Simulation summary

| compound | space group | case | lab value | theory | computed energy band gap [eV] |
|---|---|---|---|---|---|
| NbW₇ | P4/mmm, #123 | - | - | r2SCAN-L | 0.00 |
| Ca₂ScAuS₆ | Fm3̄m, #225 | - | - | HSE06 | 0.00 |
| bcc Ta | - | - | band gap = 0 eV (a metal, no gap) | GAM | 0.00 |
| Sr₂Zn₂As₃ | C2/m, #12 | - | - | HLE16 | 0.58 |
| C7H5NO5 | P-1 | - | - | r2SCAN+D4 | 2.72 |
| Hf₂TiCr₃C₂ | P3m1, #156 | - | - | PBEsol | 0.00 |
| Ca₂LuRuO₆ | C2/m, #12 | - | - | v2-sregTM | 0.41 |
| La₃TaSe₇ | Cmcm, #63 | - | - | r2SCAN+rVV10 | 0.94 |
| TiNb₂Ru₄Al | R3̄m, #166 | +2% (0001) biaxial strain, out-of-plane dimension fixed | - | HSE06 | 0.00 |
| W₂CrSe₄Te₂ | P3m1, #156 | - | - | evGW@r2SCAN | 0.75 |
| K₂PbSnGeS₄ | Cm, #8 | at the lattice parameters of K₂PbSnGeSe₄ | - | HSE06 | 1.49 |
| In₃Al₂BP₆ | P3m1, #156 | at 1.5 gigapascals | - | r2SCAN0 | 1.40 |
| MgGeS3 | Pnma | - | - | evGW@r2SCAN | 1.17 |
| C₂Cl₄N₃P | Cmcm, #63 | +0.75% equibiaxial strain in (010) | - | LDA | 3.42 |
| NbGe₂ | I4/mmm, #139 | -1.5% equibiaxial strain in (001) | unstrained NbGe2 (CrSi2 type, P6222): band gap = 0 eV (metallic, no gap) | HISS | 0.00 |
| HgCd₂SSe₂ | Imm2, #44 | - | - | TPSS | 0.27 |